First-principles data

Compound; Space group; Theory; Orientation-averaged ρλ product [10⁻¹⁶ Ω m²]; (ρλ)_ab [10⁻¹⁶ Ω m²]; out-of-plane (c-axis) ρλ product [10⁻¹⁶ Ω m²]; Poisson's ratio (Voigt–Reuss–Hill average); Longitudinal sound speed in the polycrystalline material [km/s]; Polycrystalline transverse sound velocity [km/s]
rhombohedral BaCu2Si; R-3m; GGA-PBEsol; 14.92; 12.46; 24.63; 0.297; 4.218; 2.265
Hf2ZrNi; P4/mmm; GGA-PBEsol; 11.68; 12.19; 10.77; 0.311; 4.209; 2.206
TiPd2Sb; P4/mmm; GGA-PBEsol; 15.89; 17.39; 13.55; 0.350; 4.913; 2.358
tetragonal TaPtZn2; P4mm; GGA-PBEsol; 15.48; 15.79; 14.91; 0.300; 4.336; 2.318